{"formula": "gaseous TaCl4(C2H4)", "case": "name: tetrachloro(ethylene)tantalum", "xc": "ωB97M-V//ωB97X-D3(BJ)", "remark": "not checked against measurements", "adiabatic ionization energy (AIE) [eV]": 7.21}
{"formula": "gaseous BCl(NH3)", "case": "name: amminechloroboron", "xc": "ωB97M-V//ωB97X-D3(BJ)", "remark": "the ion is at best metastable", "B(2p) character of the attached electron's orbital after anion fragmentation [%]": 93, "⟨r²⟩^(1/2) of the extra electron's orbital in the dissociated anion [Å]": 1.7}
{"formula": "amorphous indium gallium zinc oxide with an atomic ratio of In:Ga:Zn = 4:2:3", "case": "O atom (bonded to 2 In and 1 Ga; 2.78 Å from the defect) at an O vacancy holding one H (charge +1; as H on metal; the missing O was bonded to 3 In and 1 Zn; nearest metals In at 1.9 Å, Zn at 2.0 Å, In at 2.5 Å, In at 3.1 Å and Zn at 3.5 Å)", "xc": "LAK on r2SCAN geometries", "remark": "such values missed their lab check; a learned potential made the glass", "¹⁷O NMR quadrupolar coupling parameter C_Q [MHz]": 3.72}
{"formula": "T-phase (P42/nmc) HfO2 (001) film with 6 layers of metal ions and vacuum on both sides", "case": "indices referred to a 3.6 × 3.6 × 5.2 Å cell, 1 × (2 N substituting for 3 O) per 25 Å² surface cell on each side", "xc": "r2SCAN+rVV10", "remark": "not checked against measurements; the film left that phase as it relaxed, and what it became depends on the search; the k-mesh can miss a band edge", "two-surface average ionization energy (IE) [eV]": 7.02, "χ (mean of both faces) [eV]": 3.43, "calculated band gap Eg (counting any surface states) [eV]": 3.59}
{"formula": "F_O defect in a-In-Zn-O (In/Zn = 5/1)", "case": "O site, first coordination shell in the undefected structure: 2 Zn (1.86, 1.98 Å) + 1 In (2.04 Å)", "xc": "r²SCAN", "remark": "a learned potential made the glass; not checked against measurements; one site in one model; the ion has left its site, so it's more like an interstitial near a neutral vacancy; in a larger cell the conduction band may take its electrons; includes a lasting rearrangement of the glass", "Ec − ε(+1/−1) [eV]": -0.77}
{"formula": "a-SiO2 with an OH site density of 4.1 sites/nm²", "case": "reaction O-H* + Hf(NMe2)4 → O-Hf(NMe2)3* + HNMe2 (Hf(NMe2)4 = tetrakis(dimethylamido)hafnium) at a full inhibitor layer of butylphosphonic acid (bound by BuPO3H2 + OH* → PC4H10O3* + H2O; 3.4 per nm²), less one molecule per cell,, cell footprint 1.45 nm², gas pressure set to 10 Pa", "xc": "transition-state theory on r2SCAN+rVV10", "remark": "not checked against measurements; a higher saddle may lie on the way; an unconfirmed saddle; one patch of a glass that a learned potential made; the separated products may be too high; the slab has a lower form; with estimated vibrations", "base-10 logarithm of the per-site net rate in s⁻¹ at 150 °C, assuming no competing reactions": 4.1, "base-10 logarithm of the per-site net rate in s⁻¹ at 250 °C, assuming no competing reactions": 3.1, "base-10 logarithm of the per-site net rate in s⁻¹ at 350 °C, assuming no competing reactions": 1.8}
{"formula": "hexafluorobutadiene adsorbed on bare bixbyite In2O3(111)", "case": "undissociated, 0.56 molecules/nm²", "xc": "r2SCAN+rVV10", "remark": "not checked against measurements; electrons probably enter the slab's conduction band, so it's sensitive to the cell and method; a lower structure may have been missed; a bond of the surface opens", "adsorption energy (negative if bound) [eV]": -3.06}
{"formula": "an isolated pair of neutral Mo and W atoms", "case": "lowest electronic state found, relative to the separate atoms", "xc": "scalar-relativistic LDA", "remark": "not checked against measurements", "interatomic potential energy U(r) at r = 0.35 Å [eV]": 10370.2, "interatomic potential energy U(r) at r = 0.4 Å [eV]": 7102.1, "interatomic potential energy U(r) at r = 0.45 Å [eV]": 4963.9, "interatomic potential energy U(r) at r = 0.5 Å [eV]": 3489.7, "interatomic potential energy U(r) at r = 0.6 Å [eV]": 1842.1, "interatomic potential energy U(r) at r = 0.7 Å [eV]": 1047.0}
{"formula": "gaseous TeMe2", "case": "name: dimethyltellurium", "xc": "PBE0-D3(BJ)//ωB97X-D3(BJ)", "remark": "not checked against measurements", "vertical ionisation energy (VIE) [eV]": 7.75, "adiabatic ionization energy (AIE) [eV]": 7.72}
{"formula": "clean AlN(10-10)", "case": "Cl atom (in AlCl2; bonded to Al) of reacted AlCl3 (split into AlCl2 (on Al and N) and Cl (on Al)), adsorbate coverage of 1.08 per nm²", "xc": "r2SCAN on r2SCAN+rVV10 geometries", "remark": "other products may be lower", "net Bader charge of the chlorine atom in the ground state [e]": -0.82, "Bader charge of Cl with the core hole (hole charge included) [e]": -0.02, "adsorbate Bader electron gain in the core-hole state (overstates charge transfer)": 0.18}
{"formula": "SiBr2N(CH3)2(ads) → SiBrN(CH3)2(ads) + Br(ads) on TiSi(210) (Si termination, b < c < a setting)", "xc": "rev-vdW-DF2", "Si-Br bond length in the transition state (breaking bond) [Å]": 2.89, "TS imaginary mode frequency with a frozen slab (absolute value) [cm⁻¹]": 31, "Q_ads^TS (Bader, net) [e]": -0.73, "ZPE difference between transition state and initial state [eV]": 0.00}
{"formula": "loss of Cl⁻ from RuCl2Br2 on gas-phase electron attachment to leave neutral RuClBr2", "xc": "ωB97M-V//ωB97X-D3(BJ)", "remark": "not checked against measurements", "thermodynamic threshold (T = 0 K) [eV]": -1.16}
{"formula": "ZnO", "case": "substitutional Sb impurity at the Zn site (SbZn), charge +2, spin 1/2, about C3v symmetry, nucleus: Sb with 4 O at 1.99 Å, part of the defect and with the most spin", "xc": "r2SCAN on HSE06 geometries", "remark": "this charge is never the stable one; the isotropic part lacks core polarization; in a test radical the isotropic part was over 25% off the all-electron value", "¹²¹Sb isotropic hyperfine parameter a [MHz]": 10046, "b(¹²¹Sb) (hyperfine convention A∥ = a + 2b) [MHz]": 5.49}
{"formula": "clean NiO(100)", "case": "top Ni atom (originally bonded to 5 O) carrying 2 CH3COO (the surface has 2 H on its O atoms), simulation cell with a 1.38 nm² cross-section parallel to the surface", "xc": "r2SCAN+rVV10", "net Bader charge on the Ni atom [e]": 1.25, "total Bader charge on the ligands [e]": -1.41, "outward movement of the Ni atom [Å]": 1.08, "smallest bond length linking the nickel atom to the surface [Å]": 1.96, "number of remaining Ni–surface bonds": 2}
{"formula": "sapphire (Al2O3)", "case": "substitutional Ru impurity at the Al site (RuAl), defect charge -1, conc. 1E20 cm-3, w/o free-carrier scattering, directional avg.", "xc": "PBEsol (partly with r2SCAN force constants) + T-matrix and Boltzmann transport", "remark": "the same calculation in r2SCAN missed its lab check on dopants that give free carriers; the defect's scattering is probably a little low", "drop in κ_lat at T = 300 K [%]": 25, "increase in thermal resistivity at 300 K [m K/kW]": 9.1}
{"formula": "dissociation of protonated C6H13NO4 in water (C6H14NO4⁺ ⇌ C6H13NO4 + H⁺)", "case": "ligand, in any protonation state: bicinate", "xc": "ωB97M-V/SMD//B3LYP-D4 with 12 explicit outer waters plus a DLPNO-CCSD(T) correction found without them", "remark": "the method's mean absolute error on like measurements is 1.0 log units", "dissociation constant (pKa, 25 °C)": -0.1}
{"formula": "non-crystalline In-Ga oxide of metal composition In:Ga = 1:1", "case": "11 O atoms (those within 4 Å of the defect) at interstitial H (charge -1; as H on metal; nearest metals Ga at 1.6 Å, In at 1.9 Å, Ga at 2.7 Å, In at 2.9 Å and Ga at 3.0 Å)", "xc": "r²SCAN", "remark": "not checked against measurements; a learned potential made the glass; usually not the lowest form at this charge; without the cell's charged background, about 0.2 eV higher per unit of positive charge", "initial-state ⟨EB(defect) − EB(no defect)⟩ for the O 1s level of the same atoms [eV]": -0.09}
{"formula": "monoclinic ZrO2", "case": "substitutional Ge impurity at the Zr site (GeZr), -1 charge state, S = 1/2, symmetry close to C1", "xc": "PBEsol on HSE06 geometries", "remark": "this charge is never the stable one", "integrated spin density summed over all Ge sites [electrons]": 0.43, "integrated spin density summed over all O sites [electrons]": 0.49, "integrated spin density summed over all Zr sites [electrons]": 0.08}
{"formula": "Ga on N's site in free-standing monolayer h-BN", "xc": "rev-vdW-DF2", "remark": "depends on the cell's size; not checked against measurements", "formation energy when neutral (from solid Ga and N2 gas) [eV]": 8.32}
{"formula": "polar orthorhombic (Pca21) Hf0.5Zr0.5O2 with Nd on 12.5% of the cation sites and compensating vacancies on 3.12% of the O sites", "case": "stress-free, one quasi-random Hf14Zr14Nd4O62 cell, uniform polarization reversal with oxygen crossing the cation planes, through Pbcm", "xc": "r2SCAN+rVV10", "remark": "not checked against measurements", "ferroelectric switching barrier [meV per formula unit]": 159.1, "ΔE between final and initial polarization states, E_final − E_initial, with dopants kept on their original sites [meV per formula unit]": 28.2, "switched charge density along c divided by two (Ps) [μC/cm2]": 68.6}
{"formula": "vapor-phase elimination of atomic N from BrCN to give CBr", "case": "parent molecule: cyanogen bromide", "xc": "r2SCAN-D4//ωB97X-D3(BJ)", "remark": "not checked against measurements", "bond dissociation energy at 0 K [eV]": 7.82}
{"formula": "amorphous indium gallium zinc oxide with an atomic ratio of In:Ga:Zn = 3:1:1", "case": "O atom (bonded to 2 In, 1 Ga and 1 Zn; to 1 In, 1 Ga and 1 Zn without the defect; 2.74 Å from the defect) at an O vacancy (charge 0; the missing O was bonded to 2 In, 1 Ga and 1 Zn; nearest metals In at 1.4 Å, Ga at 1.7 Å, Zn at 2.5 Å, In at 2.5 Å and In at 3.7 Å)", "xc": "HSE06 on r2SCAN geometries", "remark": "such values missed their lab check; a learned potential made the glass; the sign means little, as η is near 1", "¹⁷O NMR quadrupolar coupling parameter C_Q [MHz]": 4.02}
{"formula": "CO on C/Mo(110) at an C precoverage of 8.9 atoms/nm²", "case": "1.12 nm² of surface per periodic cell", "xc": "r2SCAN+rVV10//rev-vdW-DF2", "remark": "the same calculation in rev-vdW-DF2 missed its lab check on clean surfaces; the surface itself rearranges; the layer rearranges into a higher form than its reference, and a lower one may exist; the layer has a lower arrangement that the search missed; may include a further rebuilding of the surface", "adsorption energy E_ads (negative = bound) [eV]": -2.44, "weakening of adsorption relative to the clean surface (positive if weaker) [eV]": -0.28}
{"formula": "NiAl", "sg": "Pm-3m", "case": "Au migration by the vacancy mechanism, on Ni's site, paired with a vacancy of Ni, rich limits set by the pure elements or spontaneous vacancies, ignoring other compounds", "xc": "RPBE on r2SCAN geometries", "remark": "the same calculation in r2SCAN missed its lab check; an upper bound; diffusion in real samples may be far faster", "activation energy of diffusion with equilibrium vacancies, Ni-rich [eV]": 3.35, "activation energy of diffusion with equilibrium vacancies, Al-rich [eV]": 2.31}